## Y3Ni2Ge3Si (I41md, No. 109)
r²SCAN results
volume: 19.1 Å³/atom

## Ru2BeSi (Fm-3m, No. 225)
r²SCAN results
density: 8.63 g/cm³
energy above competing phases: -17 meV/atom
cohesive energy: 5.83 eV/atom
states at Fermi level: 0.63 per eV per atom

## Li5Cu2O4(O2)4 (P2/m, No. 10)
GGA-PBE results
density: 2.93 g/cm³
energy above competing phases: 61 meV/atom
cohesive energy: 3.64 eV/atom
states at Fermi level: 0.20 per eV per atom

## MnFeAl2 (I4/mmm, No. 139)
r²SCAN results
density: 5.12 g/cm³
cohesive energy: 4.06 eV/atom
states at Fermi level: 0.479 per eV per atom

## RbZn4InSb4 (I4, No. 79)
r²SCAN results
net moment: 0.00 μB/atom

## K3Zn(NO3)Cl4 (Pnma, No. 62)
r²SCAN+rVV10 results
density: 2.49 g/cm³
energy above competing phases: -16 meV/atom
cohesive energy: 3.54 eV/atom

## Hf2Ni2PbBi (I-42d)
r²SCAN results
density: 12.53 g/cm³
cohesive energy: 4.86 eV/atom
states at Fermi level: 0.39 per eV per atom

## Fr2Sr2BiAs (Pmma, No. 51)
the RPA on the volume (on PBEsol's orbitals) results
volume by the RPA: 45.71 Å³ per atom

## zinc blende Ge0.5Si0.5
DD-RSH-CAM with spin-orbit coupling results
calculated excess of the least direct gap over the band gap by DD-RSH-CAM: 1.50 eV

## Na2In2GeS6 (I-42d, No. 122), compare: mixture
PBE against the same mixture results
energy in PBE above the mixture of its competing phases: -9 meV per atom

## Tm2Ir5B2 (R-3m, No. 166)
GGA-PBE results
shear modulus: 96.4 GPa
Young's modulus: 253 GPa

## CsMnTiBr6 (P312, No. 149)
r²SCAN+U+rVV10 results
density: 3.65 g/cm³

## Mn3Fe2Si3 (P63/mcm, No. 193)
r²SCAN results
energy of formation: -0.37 eV/atom

## RbCrICl2 (P42/mcm, No. 132)
PBE, unrelaxed results
mean altermagnetic splitting in PBE: 0.047 eV
largest altermagnetic splitting in PBE: 0.50 eV
largest site moment in PBE: 3.48 μB

## AgTiVSe4 (P2/m, No. 10)
r²SCAN+rVV10 results
density: 5.84 g/cm³
energy above competing phases: 37 meV/atom
cohesive energy: 4.31 eV/atom
states at Fermi level: 0.21 per eV per atom

## CoS (Fm-3m)
r²SCAN results
density: 4.65 g/cm³
energy above competing phases: 96 meV/atom
cohesive energy: 4.22 eV/atom
states at Fermi level: 0.53 per eV per atom
experiment: CoS (P63/mmc): density 5.95 g/cm³, cohesive energy 4.1 eV per atom

## K2Tl2Al3F13 (P-1, No. 2)
r²SCAN+rVV10 results
energy of formation: -3.37 eV/atom

## BaPb(BO3)2 (R-3, No. 148)
r²SCAN results
volume: 13.7 Å³/atom

## Pt2CrO6 (P21/c, No. 14)
r²SCAN+U results
density: 9.56 g/cm³
energy above competing phases: 13 meV/atom
states at Fermi level: 0.39 per eV per atom

## CaMo2B6 (P6/mmm, No. 191)
GGA-PBE results
shear modulus: 156.2 GPa
Young's modulus: 377 GPa

## cesium tetrahydroborate (F-43m, No. 216)
r²SCAN results
Bader charge of H: -0.67 e

## Cs2ThF6 (P-3, No. 147)
HSE results
calculated band gap: 8.35 eV

## CoIrGe2 (P21/m, No. 11), non-spin-polarized
r²SCAN results
volume: 14.3 Å³/atom

## Ca2CoFeO5 (Ima2)
r²SCAN+U results
net moment: 0.00 μB/atom